HSE06 on r2SCAN+rVV10 geometries gives a bilayer of MoSiGeN4 (N-Si-N-Mo-N-Ge-N from the bottom) on MoSi2N4 in AbBcBbA BcCaCcB stacking (sites lettered from the bottom, anions in capitals, strained to a common lattice) (remark: not checked against measurements) a valence band maximum relative to the vacuum above (at Γ) of -6.218 eV, a share of the valence band maximum on layer 1 from the bottom of 88 %, a share of the valence band maximum on layer 2 from the bottom of 12 %, a conduction band minimum relative to the vacuum above (at K) of -4.212 eV, a share of the conduction band minimum on layer 1 from the bottom of 0.00 % and a share of the conduction band minimum on layer 2 from the bottom of 100 %.
rev-vdW-DF2 with spin-orbit coupling predicts that a bilayer of GaSe-type GaInS2 (S-In-Ga-S from the bottom) on SnSe2 in AbC AbbA stacking (sites lettered from the bottom, anions in capitals, strained to a common lattice) (remark: not checked against measurements) has a valence band maximum relative to the vacuum above (at Γ) of -5.685 eV, a share of the valence band maximum on layer 1 from the bottom of 100 %, a share of the valence band maximum on layer 2 from the bottom of 0.00 %, a conduction band minimum relative to the vacuum above (at M) of -5.112 eV, a share of the conduction band minimum on layer 1 from the bottom of 95 % and a share of the conduction band minimum on layer 2 from the bottom of 5 %.
LDA gives a 4-layer stack of GaS in AbbA CaaC AccA CaaC stacking (sites lettered from the bottom, anions in capitals) (remark: not checked against measurements) a valence band maximum relative to the vacuum above of -5.822 eV and a conduction band minimum relative to the vacuum above of -4.209 eV.
rev-vdW-DF2 with spin-orbit coupling predicts that an antiparallel bilayer of GaSe-type AlS on GaS in AbbA BaaB stacking (sites lettered from the bottom, anions in capitals, strained to a common lattice) (remark: not checked against measurements) has a valence band maximum relative to the vacuum above (at 0.20 of the way from Γ to K) of -6.174 eV, a share of the valence band maximum on layer 1 from the bottom of 55 %, a share of the valence band maximum on layer 2 from the bottom of 45 %, a conduction band minimum relative to the vacuum above (at M) of -4.329 eV, a share of the conduction band minimum on layer 1 from the bottom of 11 % and a share of the conduction band minimum on layer 2 from the bottom of 89 %.
LDA predicts that ZrS2 under HfSSe (Se-Hf-S from the bottom), AbC AcB-stacked bilayer (sites lettered from the bottom, anions in capitals, strained to a common lattice) (remark: not checked against measurements) has a valence band maximum relative to the vacuum above of -5.766 eV and a conduction band minimum relative to the vacuum above of -5.394 eV.
rev-vdW-DF2 with spin-orbit coupling predicts that a vdW heterojunction of 1L MgBr2 on 1L ZrSe2 with antiparallel AbC-AcB stacking order (sites lettered from the bottom, anions in capitals, strained to a common lattice) (remark: not checked against measurements) has a valence band maximum relative to the vacuum above (at Γ) of -5.505 eV, a share of the valence band maximum on layer 1 from the bottom of 100 %, a share of the valence band maximum on layer 2 from the bottom of 0.00 %, a conduction band minimum relative to the vacuum above (at M) of -5.173 eV, a share of the conduction band minimum on layer 1 from the bottom of 100 % and a share of the conduction band minimum on layer 2 from the bottom of 0.00 %.
rev-vdW-DF2 predicts that a bilayer of WSiGeN4 (N-Ge-N-W-N-Si-N from the bottom) on MoSi2N4 in AbBcBbA BaAcAaB stacking (sites lettered from the bottom, anions in capitals, strained to a common lattice) (remark: not checked against measurements) has a valence band maximum relative to the vacuum above of -4.862 eV and a conduction band minimum relative to the vacuum above of -3.396 eV.
HSE06 on r2SCAN+rVV10 geometries gives monolayer SnS2 on a polar monolayer of CuBiP2S6 (√3×√3 on 1×1 cells, rotated by 30°, the polar layer strained to fit, the polar layer's dipole towards SnS2, which lies on its side with the Cu) (remark: not checked against measurements) a valence band maximum relative to the vacuum above (at 0.47 of the way from Γ to M in the supercell's folded zone) of -6.483 eV, a share of the valence band maximum on layer 1 from the bottom of 98 %, a share of the valence band maximum on layer 2 from the bottom of 2 %, a conduction band minimum relative to the vacuum above (at M in the supercell's folded zone) of -4.930 eV, a share of the conduction band minimum on layer 1 from the bottom of 2 % and a share of the conduction band minimum on layer 2 from the bottom of 98 %.
LDA gives a 6-layer stack of BN in Ab Bc Ca Bc Ca Ab stacking (sites lettered from the bottom, anions in capitals) (remark: not checked against measurements) a valence band maximum relative to the vacuum above of -5.690 eV and a conduction band minimum relative to the vacuum above of -1.782 eV.
PBEsol with spin-orbit coupling predicts that an α-In2Se3-type single layer of AlGaS2Se whose five atomic planes run S, Al, Se, Ga, S from the bottom up (the polar form is the one with its fourfold metal below, in the reversed form with its fourfold metal above, on the polar form's lattice) (remark: not checked against measurements) has a valence band maximum relative to the vacuum above (at Γ) of -4.836 eV and a conduction band minimum relative to the vacuum above (at Γ) of -3.727 eV.
HSE06 on r2SCAN+rVV10 geometries gives Al2S2Se monolayer, α-In2Se3 structure, sulfur-aluminum-selenium-aluminum-sulfur from the bottom (relaxed from a polar start, fourfold metal below and sixfold above) (remark: not checked against measurements; another form is lower than the polar one) a valence band maximum relative to the vacuum above (at Γ) of -7.235 eV and a conduction band minimum relative to the vacuum above (at M) of -5.044 eV.
LDA gives a bilayer of BiTeCl (Te-Bi-Cl from the bottom) in AbC BcA stacking (sites lettered from the bottom, anions in capitals) (remark: not checked against measurements) a valence band maximum relative to the vacuum above of -6.905 eV and a conduction band minimum relative to the vacuum above of -5.820 eV.